DFT results

formula & symmetry & system & theory & result \\
\hline
trigonal La$_2$Pd$_3$NiAl$_2$ & P3m1, #156 & - & DFT (LDA) & density of states within about 0.2 eV of the Fermi energy 0.611 states/eV per atom \\
tetragonal CaRhN & P4/mmm, #123 & - & r2SCAN-L & density of states within about 0.2 eV of the Fermi energy 0.461 states/eV per atom; Fermi-surface average of v$_F$ 6.310 10⁵ m/s \\
Mo2ReSSe5 & Cm & -1.6% biaxial strain in the (001) plane & rVV10 & density of states within about 0.2 eV of the Fermi energy 0.468 states/eV per atom; ΔE vs. the undeformed cell 4.547 meV atom⁻¹; average in-plane stress (tensile positive) -2.358 GPa \\
tetragonal PdPtNi$_2$ & P4/mmm, #123 & - & r2SCAN+SOC & density of states within about 0.2 eV of the Fermi energy 1.202 states/eV per atom; maximum site-projected spin moment 0.897 Bohr magnetons; maximum absolute m$_{orb}$ over all atomic sites 0.119 Bohr magnetons \\
orthorhombic La$_5$Ga & Cmmm, #65 & - & DFT (r2SCAN) & density of states within about 0.2 eV of the Fermi energy 1.195 states/eV per atom; polarization-averaged intraband plasma energy 3.545 eV; ρ × λ (directional average) 15.79 10⁻¹⁶ Ω m² \\
hexagonal CrC$_2$ & P6/mmm, #191 & same cell size and shape as CrB$_2$ & HISS & density of states within about 0.2 eV of the Fermi energy 0.277 states/eV per atom; degree of spin polarisation around E$_F$ -7.23 %; maximum site-projected spin moment 3.499 Bohr magnetons \\
orthorhombic AgAl$_3$ & Pmmm, #47 & - & MS2 & density of states within about 0.2 eV of the Fermi energy 0.312 states/eV per atom \\
hexagonal SrIrAs & P6$_3$/mmc, #194 & - & rSCAN & density of states within about 0.2 eV of the Fermi energy 0.768 states/eV per atom \\
1T-VTe$_2$ & P$\bar{3}$m1, #164 & -3% (0001) biaxial strain & HSE06+D3(BJ) & density of states within about 0.2 eV of the Fermi energy 0.361 states/eV per atom; degree of spin polarisation around E$_F$ 44.26 %; maximum site-projected spin moment 1.839 Bohr magnetons; ΔE vs. the undeformed cell 12.12 meV atom⁻¹; average in-plane stress (tensile positive) -2.914 GPa \\
tetragonal Mg$_3$PtZn$_2$ & P4/mmm, #123 & - & DFT (LDA) & density of states within about 0.2 eV of the Fermi energy 0.288 states/eV per atom \\
LaGe & Pnma & - & hybrid DFT (HSE06) & density of states within about 0.2 eV of the Fermi energy 0.642 states/eV per atom \\
tetragonal Hf$_5$GaN$_4$ & I4/m, #87 & pressure: 6 GPa & DFT (LDA) & density of states within about 0.2 eV of the Fermi energy 0.310 states/eV per atom \\
tetragonal Fe$_7$CoN$_2$ & I4/mmm, #139 & - & rev-vdW-DF2 & density of states within about 0.2 eV of the Fermi energy 1.205 states/eV per atom; degree of spin polarisation around E$_F$ -37.09 %; maximum site-projected spin moment 2.938 Bohr magnetons \\
tetragonal ordered Ta$_{1.5}$Nb$_{0.5}$Cr & P4/mmm, #123 & - & DFT (PBEsol) & density of states within about 0.2 eV of the Fermi energy 1.056 states/eV per atom; arithmetic mean of the Voigt and Reuss shear moduli 48.21 GPa; Hill-averaged Young's modulus 134.7 GPa; elastic modulus C$_{11}$ 328.5 GPa; elastic modulus C$_{12}$ 173.8 GPa; elastic modulus C$_{13}$ 162.2 GPa \\
monoclinic Hf$_3$S$_4$Te$_2$ & C2/m, #12 & - & mBEEF & density of states within about 0.2 eV of the Fermi energy 0.119 states/eV per atom \\
orthorhombic RhCu$_3$ & Pmm2, #25 & - & rMS-RPBEl & density of states within about 0.2 eV of the Fermi energy 0.682 states/eV per atom \\